B2GP-PLYP-D3(BJ)//ωB97X-D3(BJ) gives the gas-phase DEA reaction SnCl3(OSiH3) + e⁻ → SnCl2(OSiH3) + Cl⁻ (remark: not checked against measurements) an Eth (thermochemical, 0 K) of 0.04 eV.

r2SCAN ΔSCF on r2SCAN+rVV10 geometries predicts that a surface W atom (bonded to 10 W, and to C of the adsorbate; 0.1 Å above the adsorbate-free surface's top heavy atom; one of 3 alike) beside reacted CoCp(CO)2 (split into C6H5CoO (on W) and CO (on W)) on clean W(110) (adsorbate coverage of 0.88 per nm²) (remark: its lab check passed, but had no case like this; other products may be lower) has a W 4f7/2 binding energy (referenced to the Fermi level, calibrated to one measured line) of 31.00 eV, a tungsten 4f7/2 core-electron binding energy shift (ΔCEBE) from the same level in the substrate of -0.39 eV, an initial-state contribution to the W 4f7/2 core-level shift relative to the substrate peak of -0.37 eV and a ΔBE_final(W 4f7/2) vs. substrate peak of -0.02 eV.

rev-vdW-DF2 gives adsorbed cyclo-C(CH3)(NCH3)N(CH3)SiH on the (111) surface of iridium (remark: a bond is so stretched that an adsorbate may be little more than its pieces; some starts fell apart, so it may be short-lived) a Si–N bond length in the adsorbate of 1.84 Å.

scalar-relativistic LDA gives the isolated neutral K–Ni diatomic system (zero of energy at infinitely separated atoms, lowest electronic state obtained) (remark: not checked against measurements) a two-body interaction energy at 1.1 Å separation of 36.99 eV, a two-body interaction energy at 1.2 Å separation of 21.84 eV, a two-body interaction energy at 1.3 Å separation of 12.24 eV, a two-body interaction energy at 1.4 Å separation of 6.303 eV, a two-body interaction energy at 1.5 Å separation of 2.752 eV and a two-body interaction energy at 1.6 Å separation of 0.703 eV.

RPBE-D3//r2SCAN+rVV10 gives PH3 adsorbate on the (101) surface of α-cristobalite SiO2 with a single silanol coverage of 4.9 per nm² (not dissociated, surface concentration 0.61E14 cm-2) (remark: the same calculation in r2SCAN+rVV10 missed its lab check) an adsorbate binding energy Eb (more negative = stronger binding) of -0.28 eV.

CCSD(T)//PBE0-D3(BJ) predicts that the gas-phase reaction Bi(OH)2 → Bi(OH) + OH (remark: not checked against measurements) has a bond dissociation enthalpy at 298 K of 256.5 kJ mol⁻¹.

transition-state theory on rev-vdW-DF2//r2SCAN+rVV10 gives (2,4-dimethylpentadienyl)(ethylcyclopentadienyl)ruthenium adsorbed on a full inhibitor layer of bis(dimethylamino)dimethylsilane (bound by SiMe2(NMe2)2 → SiC6H17N2* + ½ H2; 1.9 per nm²) on bare Ru(0001) (1.57 nm² cell, gas at 10 Pa) (remark: not checked against measurements; with estimated vibrations) a log10(equilibrium coverage) of the molecularly adsorbed species at 250 °C, as a fraction of sites and with reactions neglected of -9.3.

HSE predicts that V_O in amorphous In-Ga-Zn-O (In:Ga:Zn = 5:1:6 at. ratio) (sample #4, 162 atoms) (remark: a learned potential made the glass; not checked against measurements) has a minimax barrier for long-range diffusion starting at the lowest-energy site, charge state +2 of 1.27 eV.